DFT results

Within GGA-PBEsol, Ba2LaRuO6 [R-3] (remark: not the ground state; without LO-TO splitting) is found to have a highest Γ-point phonon frequency of 730 1/cm. Within r²SCAN, WRu3 [P4/mmm] (remark: doubtful) is found to have a Fermi velocity averaged over the Fermi surface of 4.740 10⁵ m/s. hexagonal tricobalt nitride was studied in AM05, where its density of states N(E) averaged over approximately E_F ± 0.2 eV equals 1.222 states/eV per atom, its spin polarization near the Fermi level equals -43.50 % and its maximum site-projected spin moment equals 0.843 Bohr magnetons. Within HSE06+D3, Te2Se [P6_3mc] (+1% uniaxial deformation along [1-100]) is found to have a lowest zone-centre optic mode frequency (negative when imaginary) of 15.31 1/cm. Zr2Nb2Pd [I4/mmm] was studied in r²SCAN, where its ab-plane electron-phonon resistivity at 300 K equals 25.57 uOhm cm, its phonon-limited electrical resistivity ρ_c at 300 K equals 40.70 uOhm cm, its λ_e-ph equals 0.601 and its electronic mean free path ℓ at 300 K equals 3.900 nm. Within r2SCAN+D3(BJ)-ATM, aluminum tetraoxycarbide (Al4CO4) [Cmc2_1] (-1% uniaxial deformation along [010]) (remark: without LO-TO splitting) is found to have a highest Γ-point phonon frequency of 929 1/cm. Within GGA-PBEsol, In4GaP5 [I-4] (-4.5% uniaxial strain along [100], other dimensions held) (remark: without LO-TO splitting) is found to have a highest Γ-point phonon frequency of 376 1/cm. ZrAgGe2 [P4/nmm] was studied in MACE-MPA-0 (machine-learned potential), where its formation energy equals -0.4 eV/atom. Within r²SCAN, BaCa2S3 [Immm] is found to have an ε_s of 15. Within GGA-PBEsol, ZnNi2In [P6_3/mmc] is found to have a volume of 14 Å³/atom. SrZnInGe2 [Imm2] was studied in PET-OMAD-S (machine-learned potential), where its lowest zone-centre optic mode frequency (negative when imaginary) equals 47.50 1/cm. Within r²SCAN, CsTlIn2Cl4 [P2/m] (remark: doubtful) is found to have a directionally averaged hole effective mass (harmonic mean) of 1.495 mₑ. Within r2SCAN+SOC, Mg2Y3Zn [P-3m1] is found to have a volume of 26 Å³/atom. In3P2As [Imm2] was studied in GGA-PBEsol, where its volume equals 26 Å³/atom. Within LAK, Mg2CdTi3Ru3Ir3 [Imm2] is found to have a density of states N(E) averaged over approximately E_F ± 0.4 eV of 0.650 states/eV per atom. Sr4Pt [P2/m] was studied in r²SCAN, where its Θ_D (elastic) equals 130.8 K. Within r²SCAN, NaAgIn2S4 [I-4] is found to have a volume of 26 Å³/atom. Within r²SCAN, ScBiO3 [Cc] (remark: without LO-TO splitting) is found to have a highest Γ-point phonon frequency of 662 1/cm. AuPN2 [I-42d] was studied in PET-OMat-S (machine-learned potential), where its formation energy equals 0.2 eV/atom. La2PdZnO6 [R-3] was studied in r²SCAN (remark: without LO-TO splitting), where its highest Γ-point phonon frequency equals 634 1/cm. NaBC [P63/mmc] (+3% biaxial strain in the (0001) plane, other dimensions held) was studied in GGA-PBEsol (remark: doubtful), where its ε_s equals 13. Mo3As [Pm-3n] was studied in HSE06, where its calculated electronic band gap equals 0.0 eV. Ba2MgAu [Amm2] was studied in MACE-MPA-0 (machine-learned potential), where its Hill-averaged shear modulus G_H equals 8.89 GPa, its polycrystalline Young's modulus (Hill) equals 23.17 GPa, its Poisson's ratio ν_H in the Hill approximation equals 0.303, its polycrystalline longitudinal elastic wave velocity v_l equals 2.410 km s⁻¹, its transverse acoustic velocity v_T in polycrystalline form equals 1.281 km s⁻¹ and its Θ_D (elastic) equals 126.7 K. Within GGA-PBEsol, ReIr5 [Cmmm] is found to have a K_0 of 387 GPa.